DFT results

## chalcopyrite copper gallium telluride
r2SCAN+rVV10 results
calculated density: 5.99 g/cm3
energy relative to competing phases: -33 meV atom⁻¹
atomization energy per atom: 3.36 eV atom⁻¹
experiment: density = 5.99 g/cm³ (chalcopyrite), cohesive energy = 3.239 eV per atom (heat of atomization)

## Sm3Cu4Si4 in Immm
r²SCAN results
formation energy: -0.64 eV atom⁻¹

## layer of Al4AsSb3 1.4 micrometers thick with 3 × 10¹⁶ dopants per cubic centimeter
VASP (mBJ) results
reverse breakdown voltage VBR: 35.9 V
electron ionization threshold energy: 2.79 eV
electron drift velocity at the onset of breakdown: 0.553 10⁷ cm/s

## calcium indium aluminum telluride CaInAlTe4 in P4/nbm
r2SCAN+rVV10 results
calculated density: 4.98 g/cm3
energy relative to competing phases: 13 meV atom⁻¹
atomization energy per atom: 3.54 eV atom⁻¹

## copper(I) perrhenate in I-4, (103) face
r2SCAN+rVV10 results
remark: perhaps lowered by a distortion
surface formation energy: 0.50 J/m2

## AlVO4 in Cmcm
r²SCAN results
net spin moment: 0.00 μ_B/atom

## Pr3ZnPO4 in R-3m
r²SCAN results
calculated density: 6.21 g/cm3

## CsCaBiF6 in P21/m
GGA-PBE results
volume per atom: 17.8 Å3/atom

## spinel magnesium scandium selenide in Fd-3m, H at an interstitial site (H_i)
the study of a defect (r2SCAN, against HSE06's band edges) results
defect formation energy at mid-gap under the most favorable growth conditions: 1.63 eV

## thorium dioxide in Pnma
HSE06 results
formation energy: -3.89 eV atom⁻¹
experiment: ThO2 (cubic, Fm-3m): formation enthalpy = -1227 kJ/mol

## HgSb2O6 in P-31m, (0001) face, same facet, different termination
r2SCAN+rVV10 results
remark: may be polar
surface formation energy: 1.48 J/m2

## GaAs–GaP alloy (50% GaP) doped with Mg to 10^19.24 cm⁻³, grown at 1000 °C, anion share 0.8 and a hydrogen partial pressure of 10^−2 bar, with a post-growth anneal at 500 °C
Our DFT code (r2SCAN) results
common logarithm of the number of holes per cubic centimeter: 19.24
acceptor ionization energy EA: 0.0300 eV
solute supersaturation Δμ: -0.228 eV

## A-type Pr2O3 in P-3m1, (0001) surface
r²SCAN results
remark: 4f levels left out
valence band maximum below the vacuum level: 5.96 eV

## Y-Ni-Sn compound Y2Ni2Sn in Immm, H at an interstitial site (H_i)
BEEF-vdW results
interstitial hydrogen binding energy: 0.28 eV
volume change on inserting one H atom: 5.4 Å³
Δμ_tot of the cell upon incorporation of a single H atom: 0.00 μB

## Zr-Rh-Zn compound ZrRhZn in Cmcm
r2SCAN+rVV10 results
net spin moment: 0.00 μ_B/atom

## SnGeS2 in P2_1/m
rev-vdW-DF2 results
net spin moment: 0.00 μ_B/atom

## barium nickel nitride BaNiN in Pnma
r²SCAN results
calculated density: 5.72 g/cm3
energy relative to competing phases: 18 meV atom⁻¹
atomization energy per atom: 4.39 eV atom⁻¹
N(EF): 0.10 per eV per atom

## MoSe2: monolayer MoSe2 with 1 Mo, 1 Ti and 1 H added, structure c1be81
r²SCAN results
ΔE vs. initial structure: -2.64 eV

## zirconium ruthenium platinum germanide Zr2Ru2PtGe2 in P-4m2, spin-restricted
r²SCAN results
volume per atom: 17.5 Å3/atom

## Al2GeSiSe6 in P1
r2SCAN+rVV10 results
volume per atom: 26.8 Å3/atom

## cubic perovskite KCaH3
r²SCAN results
calculated density: 1.55 g/cm3
energy relative to competing phases: 37 meV atom⁻¹
atomization energy per atom: 2.47 eV atom⁻¹

## WS2 (dopant: Nb, doping density: 10^20.7/cm³, growth: 1050 °C at anion share 1)
VASP (PBEsol with hybrid band edges) results
common logarithm of the number of holes per cubic centimeter: 20.70
solute supersaturation Δμ: 0.224 eV

## Si: silicon with 3 H added and 1 Si removed, in charge state +1, structure 14206b
Our DFT code (PBEsol) results
ΔE vs. initial structure: -1.31 eV

## lutetium osmium germanide LuOsGe in I4/mmm
r²SCAN results
formation energy: -0.17 eV atom⁻¹